Compound  Method  Result
OH on S's site in free-standing monolayer PdS2 (pentagonal)  HSE  most stable charge with Fermi level in mid gap 0.00 e; highest stable charge 1 e; lowest stable charge -1 e
Ta on W's site in free-standing monolayer WSe2 (2H) under 2% biaxial compression  rev-vdW-DF2  most stable charge with Fermi level in mid gap -1 e